Simulation summary

When SnSi5C6 (Cm) (-3% biaxial strain in the (001) plane) is calculated with PBE, the reciprocal of the direction-averaged inverse hole effective mass is 0.507 m_0, the elastic strain energy is 34.75 meV per atom and the half-trace of the in-plane stress tensor (compression negative) is -17.33 GPa.
We ran rev-vdW-DF2 on PbSnSSe (Pm) and found that its reciprocal of the direction-averaged inverse hole effective mass is 0.390 m_0.
We ran PBEsol on Ge3SiO8 (C2/m) (+0.75% shear strain between [100] and [010]) and found that its reciprocal of the direction-averaged inverse hole effective mass is 1.276 m_0, its elastic strain energy is 0.254 meV per atom and its tangential stress is 1.208 GPa.
When NaLaHf2O6 (I-42m) (+2% biaxial strain in the (110) plane) is calculated with r²SCAN, the reciprocal of the direction-averaged inverse hole effective mass is 1.273 m_0 and the half-trace of the in-plane stress tensor (compression negative) is 7.212 GPa.
We ran r2SCAN+rVV10 on Y3Sc2Ga3N8 (Cm) (remark: doubtful) and found that its reciprocal of the direction-averaged inverse hole effective mass is 1.994 m_0.
When ordered Sc0.5In0.5N (R-3m) (+3% uniaxial strain along [0001]) is calculated with PBE, the reciprocal of the direction-averaged inverse hole effective mass is 0.432 m_0, the elastic strain energy is 10.70 meV per atom and the tension-positive uniaxial stress is 9.536 GPa.
We ran r²SCAN on ordered Cs0.5Li1.5O (P-3m1) (remark: doubtful) and found that its reciprocal of the direction-averaged inverse hole effective mass is 5.013 m_0.
When ordered K0.5Li0.5TaO3 (R32) is calculated with PBEsol, the reciprocal of the direction-averaged inverse hole effective mass is 1.958 m_0.
We ran PBE on CuGaSiO4 (Cc) (remark: doubtful) and found that its reciprocal of the direction-averaged inverse hole effective mass is 3.428 m_0.
We ran PBE on ScGa2AlO6 (Cm) (at 2.5 GPa) (remark: doubtful) and found that its reciprocal of the direction-averaged inverse hole effective mass is 2.488 m_0.
When a 2D sheet of ordered ZrS1.5Se0.5 (+1.6% biaxial strain in its plane) is calculated with r²SCAN (remark: doubtful), the reciprocal of the direction-averaged inverse hole effective mass is 1.410 m_0.
We ran PBEsol on TiSi3O8 (P3m1) (+1.5% biaxial strain in the (10-10) plane) and found that its reciprocal of the direction-averaged inverse hole effective mass is 1.461 m_0, its elastic strain energy is 4.757 meV per atom and its half-trace of the in-plane stress tensor (compression negative) is 2.778 GPa.